DFT results

Formula	System	Theory	Remark	Electric quadrupole coupling constant C_Q of the O-17 nucleus [MHz]
amorphous InGaZnO4 (a-InGaZnO4)	O atom (bonded to 1 In, 1 Ga and 1 Zn at 1.84 to 2.09 Å), pristine structure from quench run 2	r2SCAN with semicore states	such values missed their lab check; a learned potential made the glass	3.94